Calculated properties

Formula; System; Functional; Remark; Result
OSG network (SiCOH) of composition Si27C18O45H54 with 1.5 silicon atoms per CH3 group; one CO molecule, transition-state structure in one cell's limiting constriction, whose centre lies 1.91 Å from the nearest atom of the undistorted network, shortest contact 2.48 Å from guest C to host H; r²SCAN+rVV10; "the glass is a bond-switching model; the top is approximate, as no saddle converged"; "Bader charge of the molecule -0.01 e; bond length in the molecule 1.137 Å; largest displacement of an atom of the glass 1.35 Å; strain energy of the glass 0.14 eV"
SiCl3⁻ + ZnCl fragmentation channel of gas-phase Zn(SiCl3)Cl⁻; -; ωB97M-V//ωB97X-D3(BJ); not checked against measurements; dissociation energy at 0 K 1.39 eV
wurtzite GaN doped with Ti (18.8% of cation sites), charge-compensated by cation vacancies (6.25% of cation sites); zero external stress, single Ga36Ti9N48 SQS cell, concerted ferroelectric switching via layered hexagonal geometry; LDA; "the same calculation in r2SCAN+rVV10 missed its lab check; real films switch at far lower fields"; "intrinsic coercive field from the path's steepest slope (forward) 27.9 MV/cm; intrinsic coercive field from the path's steepest slope (backward) 16.9 MV/cm"
amorphous HfO2 with 6.7×10¹⁴ OH/cm²; "reaction O-[C5H13O2Si]* + Hf(NMe2)4 → O-Hf(NMe2)3* + [C5H13O2Si]NMe2* (Hf(NMe2)4 = tetrakis(dimethylamido)hafnium) at a full inhibitor layer of trimethoxy(propyl)silane (bound by Si(nPr)(OMe)3 + H* → SiC5H13O2* + CH4O; 2.5 per nm²), A = 1.19 nm² per cell"; optB88-vdW//r²SCAN+rVV10; "not checked against measurements; from a constrained structure, not a true saddle; one patch of a glass that a learned potential made"; "transition-state energy (relative to the separated reactants) 2.44 eV; activation barrier (from the adsorbed state) 3.36 eV"
bare TiN(100); "MoCl5 adsorbed on a full inhibitor layer of trichloro(propyl)silane (bound by Si(nPr)Cl3 → SiC3H7Cl2* + Cl*; 1.7 per nm²), less one molecule per cell,, 1.78 nm² cell, gas at 10 Pa"; transition-state theory on r²SCAN+rVV10; "not checked against measurements; its electronic state is in doubt; with estimated vibrations"; log10 of the equilibrium fractional coverage by the intact molecule, ignoring reactions (400 °C) 0.0
pristine Pt(111); "reaction [C4H9S]* + HfCl4 → Cl* + [C4H9S]HfCl3 at a full inhibitor layer of butanethiol (bound by BuSH → C4H9S* + ½ H2; 5.4 per nm²), A = 1.67 nm² per cell"; r²SCAN+rVV10; "not checked against measurements; the separated products may be too high"; reaction energy (from the separated reactants to the separated products) 1.72 eV
amorphous ternary oxide containing indium and zinc in a mole ratio of 2 to 1; metal atom (of those within 4 Å) whose 1s level changes most at an O vacancy (charge +2); r2SCAN; "such values missed their lab check, which had only other elements; a learned potential made the glass; some sites include a lasting rearrangement of the glass"; "size of the quadrupole coupling C_Q of ¹¹⁵In (mean over 5 sites where that is In) 225 MHz; size of the quadrupole coupling C_Q of ¹¹⁵In (lowest of 5 sites where that is In) 168 MHz; size of the quadrupole coupling C_Q of ¹¹⁵In (highest of 5 sites where that is In) 345 MHz; scatter (1σ) of the size of the quadrupole coupling C_Q of ¹¹⁵In (over 5 sites where that is In) 69 MHz"
bare Mo(110) surface; "surface Mo atom (bonded to H and 10 Mo, and to 2 C of the adsorbate; 0.1 Å above the adsorbate-free surface's top heavy atom) beside reacted AlEt3 (split into C4H10Al (on Mo) and C2H5 (on Mo)), adsorption density 0.89 nm⁻²"; r²SCAN ΔSCF on r²SCAN+rVV10 geometries; "its lab check passed, but had no case like this; other products may be lower"; "core-level Mo 3d5/2 binding energy (from the Fermi level, calibrated to one measured line) 227.87 eV; core-level Mo 3d5/2 binding-energy shift (relative to the substrate's own line) -0.03 eV; initial-state part of the Mo 3d5/2 shift (relative to the substrate's own line) 0.11 eV; final-state (screening) part of the Mo 3d5/2 shift (relative to the substrate's own line) -0.14 eV"
clean Si(001)-2×1, with its top two layers of Ge; "reaction SiHCl3(g) → SiHCl2* + Cl* (dissociative adsorption; the two halves go to the two atoms of one dimer) at whichever two nearby dimer atoms give the lowest path (bare Ge and bare Ge), 2.36 nm² cell"; transition-state theory on RPBE//r²SCAN+rVV10; r2SCAN+rVV10 missed its lab check on barriers; "log10 of the rate of crossing the barrier in s⁻¹ (from the gas at 1 Torr, per free site, 400 °C) -5.3; log10 of the rate of crossing the barrier in s⁻¹ (from the gas at 1 Torr, per free site, 600 °C) -3.8; log10 of the rate of crossing the barrier in s⁻¹ (from the gas at 1 Torr, per free site, 800 °C) -2.9; log10 of the rate of crossing the barrier in s⁻¹ (from the gas at 1 Torr, per free site, 1000 °C) -2.2"
interstitial Mo in amorphous Ga2O3; q = 0, average of the lowest-energy sites of the cells; r²SCAN+rVV10 on r²SCAN geometries; "not checked against measurements; a learned potential made the glass; charge or spin leaves the guest in some cells"; "solution energy (against bulk Mo) 0.86 eV; solution energy (against a free Mo atom) -5.12 eV"
a single Ru adatom on Ta(110) with In in a quarter of its top layer; -; RPBE; "the same calculation in r2SCAN+rVV10 missed its lab check on metal adatoms; the added element's arrangement is assumed"; adsorption energy from the free atom (negative if bound) -5.980 eV
IrF4 adsorbed on Si-terminated IrSi(011) (axes b < a < c); -; detailed balance with unit sticking on r²SCAN+rVV10//rev-vdW-DF2; "the same calculation in rev-vdW-DF2 missed its lab check on binding energies; some starts fell apart, so it may be short-lived"; "log10 of the desorption rate constant in s⁻¹ (200 °C) -34.7; log10 of the desorption rate constant in s⁻¹ (300 °C) -25.7; log10 of the desorption rate constant in s⁻¹ (400 °C) -19.4"